Calculated properties

WP (P-6m2, #187) (in the unit cell of NbP) was studied in PW91 (remark: without LO-TO splitting), where its top zone-centre optical mode equals 339 cm^-1.
TiCoNiSi3 (R3m, #160) was studied in PET-OMat-S (machine-learned potential) (remark: without LO-TO splitting), where its top zone-centre optical mode equals 339 cm^-1.
Within CHGNet 0.3.0 (machine-learned potential), InGaPSb (Pmm2, #25) ((001) plane strained biaxially by -1.6%) (remark: doubtful: it relaxed to a cell whose proportions differ from the given one's by over 8%; without LO-TO splitting) is found to have a top zone-centre optical mode of 216 cm^-1.
Within PET-OMat-S (machine-learned potential), FeTeSe (Pmn21, #31) (+1.5% [010] uniaxial strain, lateral dimensions fixed) (remark: without LO-TO splitting) is found to have a top zone-centre optical mode of 268 cm^-1.
SiGe7 (P3m1, #156) (-4.5% [0001] uniaxial strain, lateral dimensions fixed) was studied in DFT-PBEsol (remark: without LO-TO splitting), where its top zone-centre optical mode equals 418 cm^-1.
purple plague (Al2Au) (Fm-3m, #225) was studied in PET-OMAD-S (machine-learned potential) (remark: without LO-TO splitting), where its top zone-centre optical mode equals 260 cm^-1.
Within DFT-PBE, a sheet of InSbSeTe2 (remark: without LO-TO splitting) is found to have a top zone-centre optical mode of 178 cm^-1.
elpasolite Cs2LiLaCl6 (Fm-3m, #225) (under 1 GPa) was studied in PET-OMat-S (machine-learned potential) (remark: without LO-TO splitting), where its top zone-centre optical mode equals 277 cm^-1.
Experimentally, SnO2 (rutile, P42/mnm) has a highest zone-centre phonon of 776 cm⁻¹ (single crystal, B2g, Raman). SnO2 (P3221) was studied in DFT-PBEsol (remark: without LO-TO splitting), where its top zone-centre optical mode equals 760 cm^-1.
Within PET-MAD-S 1.6+D3(BJ) (machine-learned potential), MgScS2I (I-4m2, #119) (in the unit cell of MgScSe2I) (remark: without LO-TO splitting) is found to have a top zone-centre optical mode of 307 cm^-1.
Al2InGaO6 (R3) was studied in MACE-MPA-0+D3(BJ) (machine-learned potential) (remark: without LO-TO splitting), where its top zone-centre optical mode equals 686 cm^-1.
Sr2TeO5 (C2/c) was studied in SevenNet-0 (machine-learned potential) (remark: without LO-TO splitting), where its top zone-centre optical mode equals 678 cm^-1.